a-In–Ga–Zn–O with cation ratio In:Ga:Zn = 5:1:6, In atom (neighbours O at 2.07, 2.15, 2.19, 2.19, 2.20 and 2.48 Å; nearest metal Zn at 2.91 Å; 5.59 Å from the defect) at an O vacancy with one H 2.7 Å away (charge 0; as H on metal; the missing O was bonded to 2 In and 2 Zn; the metals nearest to the vacant site are In at 2.0 Å, Zn at 2.0 Å, In at 2.2 Å, Zn at 2.7 Å and Ga at 3.6 Å) | r2SCAN (remark: not checked against measurements; a learned potential made the glass; this method's Ga and In couplings were 30 to 70% too small in two measured radicals; the isotropic part lacks core polarization; this form is never the stable one in HSE06) | ¹¹⁵In isotropic hyperfine coupling constant: 47.1 MHz | smallest-magnitude eigenvalue of the In-115 hyperfine matrix: 43.9 MHz | middle eigenvalue of the In-115 hyperfine matrix (ordered by magnitude): 44.3 MHz | principal hyperfine parameter Aii of ¹¹⁵In (largest in magnitude): 52.9 MHz
amorphous In-Zn mixed oxide with a molar In-to-Zn ratio of 5:1, In atom (neighbours O at 2.08, 2.09, 2.14, 2.20 and 2.23 Å; nearest metal Zn at 2.92 Å; 2.09 Å from the defect) at an O vacancy with one H 2.6 Å away (charge 0; as H on metal; the missing O was bonded to 3 In; the metals nearest to the vacant site are In at 2.0 Å, In at 2.1 Å, In at 2.3 Å, Zn at 3.3 Å and Zn at 3.3 Å) | LAK on r2SCAN geometries (remark: not checked against measurements; a learned potential made the glass; it may ionize in a larger cell; the isotropic part lacks core polarization; this form is never the stable one in HSE06) | ¹¹⁵In isotropic hyperfine coupling constant: 106 MHz | smallest-magnitude eigenvalue of the In-115 hyperfine matrix: 95.0 MHz | middle eigenvalue of the In-115 hyperfine matrix (ordered by magnitude): 96.0 MHz | principal hyperfine parameter Aii of ¹¹⁵In (largest in magnitude): 126 MHz
a-In–Ga–Zn–O with cation ratio In:Ga:Zn = 3:1:1, In atom (neighbours O at 2.09, 2.11, 2.15 and 2.21 Å; nearest metal In at 3.15 Å; 2.01 Å from the defect) with the most spin in its sphere at an O vacancy with one H 3.0 Å away (charge 0; as H on metal; the missing O was bonded to 2 In, 1 Ga and 1 Zn; the metals nearest to the vacant site are In at 2.0 Å, In at 2.1 Å, In at 2.5 Å, Zn at 2.6 Å and Ga at 3.2 Å) | LAK on r2SCAN geometries (remark: not checked against measurements; a learned potential made the glass; the isotropic part lacks core polarization; this form is never the stable one in HSE06) | ¹¹⁵In isotropic hyperfine coupling constant: 2417 MHz | smallest-magnitude eigenvalue of the In-115 hyperfine matrix: 2341 MHz | middle eigenvalue of the In-115 hyperfine matrix (ordered by magnitude): 2345 MHz | principal hyperfine parameter Aii of ¹¹⁵In (largest in magnitude): 2566 MHz
a-In–Ga–Zn–O with cation ratio In:Ga:Zn = 1:1:2, In atom (neighbours O at 2.03, 2.10, 2.11 and 2.17 Å; nearest metal Ga at 2.65 Å; 2.31 Å from the defect) at an O vacancy holding one H (charge 0; as H on metal; the missing O was bonded to 1 In and 2 Zn; nearest metals Zn at 1.7 Å, Zn at 2.0 Å, In at 2.3 Å, Zn at 3.0 Å and Zn at 3.1 Å) | r2SCAN (remark: not checked against measurements; a learned potential made the glass; this method's Ga and In couplings were 30 to 70% too small in two measured radicals; the isotropic part lacks core polarization; this form is never the stable one in HSE06) | ¹¹⁵In isotropic hyperfine coupling constant: 1551 MHz | smallest-magnitude eigenvalue of the In-115 hyperfine matrix: 1473 MHz | middle eigenvalue of the In-115 hyperfine matrix (ordered by magnitude): 1481 MHz | principal hyperfine parameter Aii of ¹¹⁵In (largest in magnitude): 1698 MHz
a-In–Ga–Zn–O with cation ratio In:Ga:Zn = 3:2:1, In atom (neighbours O at 2.05, 2.10, 2.12, 2.14 and 2.19 Å; nearest metal Ga at 3.09 Å; 3.77 Å from the defect) at an O vacancy holding one H (charge 0; as H on metal; the missing O was bonded to 1 In, 1 Ga and 2 Zn; nearest metals Zn at 1.9 Å, Ga at 1.9 Å, Zn at 2.4 Å, In at 2.4 Å and Ga at 2.6 Å) | LAK on r2SCAN geometries (remark: not checked against measurements; a learned potential made the glass; the isotropic part lacks core polarization; this form is never the stable one in HSE06) | ¹¹⁵In isotropic hyperfine coupling constant: 29.1 MHz | smallest-magnitude eigenvalue of the In-115 hyperfine matrix: 27.0 MHz | middle eigenvalue of the In-115 hyperfine matrix (ordered by magnitude): 27.1 MHz | principal hyperfine parameter Aii of ¹¹⁵In (largest in magnitude): 33.2 MHz
amorphous In-Ga oxide (In:Ga = 1:1), In atom (neighbours O at 2.06, 2.09, 2.10, 2.20 and 2.26 Å; nearest metal Ga at 3.08 Å; 4.66 Å from the defect) at an O vacancy (charge +1; the missing O was bonded to 1 In and 2 Ga; nearest metals Ga at 1.6 Å, In at 2.1 Å, Ga at 2.8 Å, In at 3.4 Å and Ga at 3.5 Å) | HSE06 on r2SCAN geometries (remark: not checked against measurements; a learned potential made the glass; this method's Ga and In couplings were 30 to 70% too small in two measured radicals; the isotropic part lacks core polarization) | ¹¹⁵In isotropic hyperfine coupling constant: 127 MHz | smallest-magnitude eigenvalue of the In-115 hyperfine matrix: 125 MHz | middle eigenvalue of the In-115 hyperfine matrix (ordered by magnitude): 125 MHz | principal hyperfine parameter Aii of ¹¹⁵In (largest in magnitude): 133 MHz
amorphous InGaZnO4 cooled from the melt at 270 K/ps, In atom (neighbours O at 2.14, 2.15, 2.25 and 2.43 Å; nearest metal Zn at 2.86 Å; 3.22 Å from the defect) with the most spin in its sphere at an O vacancy holding one H (charge 0; as H on metal; the missing O was bonded to 2 In and 2 Zn; nearest metals Zn at 1.7 Å, Zn at 1.8 Å, Ga at 2.7 Å, In at 2.7 Å and Ga at 3.3 Å) | HSE06 on r2SCAN geometries (remark: not checked against measurements; a learned potential made the glass; it may ionize in a larger cell; this method's Ga and In couplings were 30 to 70% too small in two measured radicals; the isotropic part lacks core polarization; this form is never the stable one in HSE06) | ¹¹⁵In isotropic hyperfine coupling constant: 7392 MHz | smallest-magnitude eigenvalue of the In-115 hyperfine matrix: 7328 MHz | middle eigenvalue of the In-115 hyperfine matrix (ordered by magnitude): 7343 MHz | principal hyperfine parameter Aii of ¹¹⁵In (largest in magnitude): 7505 MHz
amorphous In-Ga-Zn oxide (In:Ga:Zn = 10:1:1), metal with the most spin at an O vacancy (charge +1) | LAK on r2SCAN geometries (remark: not checked against measurements; a learned potential made the glass; the isotropic part lacks core polarization; such forms are almost never the stable ones; most sites may ionize in a larger cell; some sites ionize in HSE06) | ¹¹⁵In A_iso, averaged over the 8 sites where that atom is In: 3112 MHz | lowest ¹¹⁵In Fermi contact hyperfine coupling over 8 sites where the metal in question is In: 1476 MHz | Fermi-contact term of the ¹¹⁵In hyperfine interaction (highest value among 8 sites where that atom is In): 4710 MHz | 1σ spread of ¹¹⁵In A_iso over 8 sites where that metal is In: 1120 MHz | ¹¹⁵In Fermi-contact hyperfine coupling, mean of the 4 sites with 4 bonded O: 2681 MHz